3C-carborundum (No. 216), Hf-for-C substitution, neutral charge state, relaxed off-site Hf, interstitial-vacancy-like configuration / PBEsol (partly with r²SCAN force constants) + T-matrix (remark: not checked against measurements; from a small supercell, whose images affect the defect strongly) / lowest resonant phonon-scattering frequency, sharp or broad, from the scattering phase shifts: 2.9 THz